{"formula": "a-InGaZnO (In:Ga:Zn = 3:1:2)", "case": "O atom (of those within 4 Å) whose 1s level changes most at an O vacancy (charge +2)", "xc": "r2SCAN with a full core hole", "remark": "such values missed their lab check; a learned potential made the glass; some sites aren't minima in HSE06; some sites include a lasting rearrangement of the glass", "onset energy E_onset of the O K absorption edge at 0.25 Mb (average of the 3 sites with a first coordination shell of 3 In, 1 eV broadening, calibrated against the measured ZnO peak) [eV]": 530.73, "onset energy E_onset of the O K absorption edge at 0.25 Mb (average of the 3 sites with a first coordination shell of 1 In, 1 Ga and 1 Zn, 1 eV broadening, calibrated against the measured ZnO peak) [eV]": 531.85, "29-site mean of the normalised first moment M1/M0 of the O K-edge XAS (528–548 eV integration window, 1 eV broadening, calibrated against the measured ZnO peak) [eV]": 538.39, "centre of gravity of the oxygen K-edge X-ray absorption from 528 to 548 eV, with 1 eV broadening and the energy scale set by the measured ZnO peak, smallest of 29 site values [eV]": 537.82, "O K-edge XANES centroid energy (max. of 29 sites, range 528–548 eV, broadening 1 eV, calibrated to the expt. ZnO peak) [eV]": 538.94, "O K-edge NEXAFS centroid variability between sites (1 SD, n = 29) [eV]": 0.25}
{"formula": "non-crystalline InGaZnO₄ formed by cooling at 3 kelvin per picosecond", "case": "O atom (neighbours Zn at 1.94 Å (which has 4 O), Zn at 1.95 Å (4 O), Zn at 2.01 Å (4 O), In at 2.11 Å (6 O)), defect-free, quenched sample 7, 1 eV broadening, energy scale calibrated to ZnO's measured peak", "xc": "r2SCAN with half a core hole", "remark": "such values missed their lab check; a learned potential made the glass", "O K-edge XANES onset energy at σ = 0.25 Mb [eV]": 532.59, "O K-edge absorption centroid position in the 528–548 eV window [eV]": 538.97, "X-ray absorption peak energy Ep (O K edge, 1st of 2 peaks) [eV]": 536.0, "energy position of oxygen K-edge XANES peak 2 of 2 [eV]": 539.4}
{"formula": "amorphous indium zinc oxide with an atomic In:Zn ratio of 1:5", "case": "O atom (neighbours Zn at 1.95 Å (which has 4 O), Zn at 1.96 Å (4 O), Zn at 2.06 Å (4 O), Zn at 2.10 Å (4 O)), defect-free, quenched sample 2, 1 eV broadening, energy scale calibrated to ZnO's measured peak", "xc": "r2SCAN with half a core hole", "remark": "such values missed their lab check; a learned potential made the glass", "O K-edge XANES onset energy at σ = 0.25 Mb [eV]": 531.97, "O K-edge absorption centroid position in the 528–548 eV window [eV]": 538.54, "X-ray absorption peak energy Ep (O K edge, 1st of 3 peaks) [eV]": 534.5, "energy position of oxygen K-edge XANES peak 2 of 3 [eV]": 536.9, "energy of the 3rd of 3 absorption maxima at the oxygen K edge [eV]": 543.4}
{"formula": "amorphous indium zinc oxide with an atomic In:Zn ratio of 2:1", "case": "O atom (neighbours Zn at 2.17 Å (which has 5 O), In at 2.27 Å (5 O), In at 2.28 Å (5 O), In at 2.30 Å (5 O), In at 2.31 Å (6 O); 2.33 Å from the defect) at an O vacancy (charge 0; the missing O was bonded to 3 In; nearest metals In at 1.7 Å, In at 2.3 Å, In at 2.5 Å, In at 3.0 Å and In at 3.2 Å), 1 eV broadening, energy scale calibrated to ZnO's measured peak", "xc": "r2SCAN with half a core hole", "remark": "such values missed their lab check; a learned potential made the glass; the structure isn't a minimum in HSE06", "O K-edge XANES onset energy at σ = 0.25 Mb [eV]": 531.10, "O K-edge absorption centroid position in the 528–548 eV window [eV]": 538.06, "X-ray absorption peak energy Ep (O K edge, 1st of 2 peaks) [eV]": 534.3, "energy position of oxygen K-edge XANES peak 2 of 2 [eV]": 538.9}